Computed values

Within LAK on r2SCAN geometries, an O atom (bonded to 2 In and 2 Zn; 3.30 Å from the defect) at an O vacancy (charge +2; the missing O was bonded to 2 In and 1 Zn; nearest metals Zn at 2.2 Å, In at 2.3 Å, In at 2.7 Å, Zn at 3.2 Å and In at 3.3 Å) in amorphous InGaZnO_x (In/Ga/Zn molar ratio 5/1/3) (remark: such values missed their lab check; a learned potential made the glass) is found to have an electric quadrupole coupling constant C_Q of the O-17 nucleus of 4.96 MHz.